Simulation summary

## fcc Co, Zn substitutional, 1 in every 27 substituted
r2SCAN meta-GGA results
remark: doubtful
substitution energy: 0.15 eV

## orthorhombic ordered Si0.5Ge0.5 [Pmma], substitutional As on the Ge site (next to 2 Ge and 2 Si), 1 in every 16 substituted
PET-MAD-S 1.6 (machine-learned potential) results
substitution energy: 0.30 eV

## cubic SnOS [P213], substitutional Sc on the Sn site, 1 in every 8 substituted
DFT (PBE) results
remark: doubtful: it includes the strain energy of another functional's geometry
substitution energy: -4.08 eV

## monoclinic ordered GaAs0.875Sb0.125 [Cm], substitutional In on the Ga site (site 4 of 8), 1 in every 24 substituted
PET-OMat-S (machine-learned potential) results
substitution energy: 0.27 eV

## ScIn2Al3N6 [P3m1], Sn substituting for In (site 1 of 2), 1 in 6
DFT (PBE) results
remark: doubtful: it includes the strain energy of another functional's geometry
substitution energy: 0.75 eV

## monoclinic YScSi2O7 [C2], substitutional Ga on the Si site, 1 in every 6 substituted
r2SCAN meta-GGA results
substitution energy: 5.88 eV

## NiAg2Cu2Al5 [Cm], Zn substituting for Al (next to 4 Ag, 1 Cu and 1 Ni), 1 in 15
DFT (PBEsol) results
substitution energy: 0.28 eV

## SrZn2P2 [P-3m1], Cu substituting for Zn, 1 in 12
AM05 results
substitution energy: 0.72 eV

## monoclinic CuAl7 [C2/m], substitutional Cd on the Al site (site 1 of 4), 1 in every 21 substituted
PBE+D3 results
remark: doubtful: it includes the strain energy of another functional's geometry
substitution energy: 0.62 eV

## cubic MgCo2S4 [Fd-3m], substitutional I on the S site, 1 in every 16 substituted
DFT (PBEsol) results
substitution energy: 1.26 eV

## ScGaAlN3 [I4mm], Hg substituting for Al, under -2% of biaxial strain in the (001) plane, 1 in 5
DFT (PBEsol) results
substitution energy: 6.82 eV

## monoclinic ordered Si2.5Ge1.5C [Cm], substitutional B on the C site (site 1 of 2), 1 in every 6 substituted
DFT-LDA results
substitution energy: -1.47 eV

## hexagonal AgIn [P-6m2], substitutional Au on the Ag site, 1 in every 18 substituted
PW91 results
remark: doubtful: it includes the strain energy of another functional's geometry
substitution energy: -0.21 eV

## tetragonal CdZn2S3 [I-4m2], substitutional As on the S site (next to 2 Cd and 2 Zn), 1 in every 15 substituted
SevenNet-0 (machine-learned potential) results
substitution energy: 1.76 eV

## tetragonal RuCuAl4 [I422], substitutional Si on the Al site, 1 in every 16 substituted
PET-OMat-S (machine-learned potential) results
substitution energy: 0.30 eV

## monoclinic IrPtNi2Si4 [Pm], substitutional Ag on the Ni site (site 2 of 2), 1 in every 8 substituted
DFT (PBEsol) results
substitution energy: 1.90 eV

## B3 BeTe, substitutional Sb on the Te site, 1 in every 16 substituted
DFT (PBEsol) results
remark: doubtful
substitution energy: 1.67 eV

## tetragonal Ca2Ge [I4/mmm], substitutional K on the Ca site, +1.5% biaxial strain in the (001) plane, 1/16 doping
SevenNet-l3i5 (machine-learned potential) results
substitution energy: 1.25 eV

## monoclinic CaSi2 [C2/m], substitutional Y on the Ca site, 1 in every 12 substituted
r2SCAN meta-GGA results
substitution energy: -0.19 eV

## calcite-type AlBO3, substitutional Ge on the B site, 1 in every 8 substituted
DFT (PBEsol) results
remark: doubtful: it includes the strain energy of another functional's geometry
substitution energy: 5.89 eV

## GeFe2O4 [I41/amd], Ga substituting for Ge, 1 in 4
vdW-DF2 results
remark: doubtful: it includes the strain energy of another functional's geometry
substitution energy: -1.62 eV

## hexagonal TaMoS2Se2 [P-6m2], substitutional I on the Se site, 1 in every 8 substituted
rev-vdW-DF2 results
substitution energy: 0.59 eV

## tetragonal Li4RhH4 [I4/m], substitutional N on the H site, 1 in every 16 substituted
AM05 results
remark: doubtful: it includes the strain energy of another functional's geometry
substitution energy: 0.14 eV

## trigonal ordered ZrS1.5Se0.5 [P3m1], substitutional As on the S site (site 2 of 3), 1 in every 12 substituted
PBE+D2 results
remark: doubtful: it includes the strain energy of another functional's geometry
substitution energy: 2.25 eV

## trigonal HgSb2O6 [P-31m], substitutional Si on the Sb site, 1 in every 6 substituted
PBE+D4 results
remark: doubtful: it includes the strain energy of another functional's geometry
substitution energy: -2.64 eV

## trigonal ordered MoS0.5Se1.5 [P3m1], substitutional As on the S site, 1 in every 4 substituted
PBE+D3(BJ) results
substitution energy: 1.74 eV

## K4HgP2 [R-3m], Sr substituting for K (10-fold site), 1 in 16
PBE+D3 results
remark: doubtful
substitution energy: -0.40 eV

## TaMo3S6Te2 [P-6m2], Bi substituting for Te, 1 in 6
PET-OMAD-S (machine-learned potential) results
remark: doubtful: it includes the strain energy of another functional's geometry
substitution energy: 0.73 eV

## tetragonal Sr2CuO4 [I4/mmm], substitutional Ni on the Cu site, 1 in every 5 substituted
DFT-LDA results
substitution energy: -1.03 eV

## monoclinic Sr3P4 [Cc], substitutional Si on the P site (8-fold site), 1 in every 16 substituted
r2SCAN meta-GGA results
substitution energy: 1.25 eV

## InAl3C3 [P-6m2], N substituting for C (4-fold site), 1 in 12
PET-OMAD-S (machine-learned potential) results
substitution energy: -3.00 eV

## rhombohedral ScZnAlO4 [R3m], substitutional Li on the Zn site, biaxially strained by -3% in the ordered crystal's own (0001) plane, 1 out of 4
AM05 results
remark: doubtful: it includes the strain energy of another functional's geometry
substitution energy: 0.77 eV